First-principles data

Task: estimate the DFT-PBE result for the (10-10) surface of hexagonal FeGe (P6/mmm) (10.0 Å film).
Answer: net magnetic moment 0.84 μB per atom

Q: What does DFT-PBEsol give for MnCu5 (No. 10)?
A: The net magnetic moment is 0.62 μB per atom.

Q: What does DFT (LDA) give for a free-standing 2D crystal of FeI2 (No. 164) (3 layers)?
A: The net magnetic moment is 1.33 μB per atom.

Q: What does PBE+D3(BJ) give for a free-standing 2D crystal of H2CuSO5 (No. 2) (1 layer) (remark: doubtful)?
A: The net magnetic moment is 0.11 μB per atom.

Q: What does AM05 give for the TiAu2 (001) surface (No. 139) (4.2 Å film)?
A: The net magnetic moment is 0.34 μB per atom.

Task: estimate the HSE06+D3(BJ)-ATM result for CsErSe3S (No. 39) (remark: not the ground state).
Answer: net magnetic moment 0.50 μB per atom

Q: What does DFT (LDA) give for CoAgAl2 (No. 123)?
A: The net magnetic moment is 0.10 μB per atom.

Q: What does DFT (LDA) give for Cr3S4-type Co3Se4?
A: The net magnetic moment is 0.06 μB per atom.

Q: What does DFT-PBE give for a thin (100)-oriented layer of CoPt2Ni3 (about 13 Å thick (on the ordered crystal's own axes), with Pd for the outermost Pt)?
A: The net magnetic moment is 0.79 μB per atom.

Task: estimate the AM05 result for Nb2WVO8 (Cmm2) (remark: not the ground state).
Answer: net magnetic moment 0.19 μB per atom

Task: estimate the DFT-PBE result for the (110) surface of Heusler FeCo2Ge (Fm-3m) (6.1 Å film).
Answer: net magnetic moment 1.33 μB per atom

Q: What does DFT-PBE give for Mn2Fe3Co3 (No. 166)?
A: The net magnetic moment is 2.06 μB per atom.

Q: What does DFT-PBEsol give for a free-standing 2D crystal of MnGeCl6 (No. 146) (2 layers)?
A: The net magnetic moment is 0.62 μB per atom.

Q: What does AM05 give for a thin (001)-oriented layer of Fe2Ni3 (about 13 Å thick ({110} on the underlying cubic axes), with Pt for the outermost Ni)?
A: The net magnetic moment is 1.49 μB per atom.

Q: What does revPBE give for a sheet of CrI2Cl?
A: The net magnetic moment is 0.75 μB per atom.

Q: What does DFT-r2SCAN give for CrGe2Se3 (No. 71)?
A: The net magnetic moment is 0.67 μB per atom.

Q: What does DFT-PBEsol give for MnCoS2 (R-3m)?
A: The net magnetic moment is 1.40 μB per atom.

Q: What does LAK give for CoZn4O5 (Immm)?
A: The net magnetic moment is 0.30 μB per atom.

Task: estimate the DFT-r2SCAN result for a sheet of Mg2Fe2Cl2I5Br.
Answer: net magnetic moment 0.67 μB per atom

Q: What does DFT-PBE give for the L10 NiPd (110) surface (5.8 Å film)?
A: The net magnetic moment is 0.58 μB per atom.

Q: What does DFT-PBEsol give for the Fe2B (101) surface (No. 140) (8.0 Å film)?
A: The net magnetic moment is 1.25 μB per atom.

Q: What does DFT-PBE give for IrSnO4 (No. 65)?
A: The net magnetic moment is 0.09 μB per atom.

Task: estimate the DFT-r2SCAN result for TiCo (No. 221).
Answer: net magnetic moment 0.45 μB per atom

Q: What does DFT-PBEsol give for a thin (101)-oriented layer of NiFe (about 10 Å thick ({111} on the underlying cubic axes))?
A: The net magnetic moment is 1.70 μB per atom.

Q: What does DFT-PBEsol give for PtVSi (No. 194)?
A: The net magnetic moment is 0.14 μB per atom.

Task: estimate the LAK result for TiIrO3 (No. 161).
Answer: net magnetic moment 0.20 μB per atom

Task: estimate the DFT (LDA) result for the CoPtCu5 (010) surface (No. 8) (6.5 Å film).
Answer: net magnetic moment 0.24 μB per atom

Q: What does PBE+U give for VMnCrAlO6 (R3)?
A: The net magnetic moment is 0.90 μB per atom.

Q: What does DFT-PBEsol give for CoCu (No. 166)?
A: The net magnetic moment is 0.78 μB per atom.

Q: What does DFT-PBE give for the tetragonal rutile VO2 (001) surface (5.6 Å film)?
A: The net magnetic moment is 0.33 μB per atom.

Task: estimate the RPBE result for NbMnP (No. 62).
Answer: net magnetic moment 0.33 μB per atom

Task: estimate the DFT (LDA) result for CoZnOS (No. 156).
Answer: net magnetic moment 0.73 μB per atom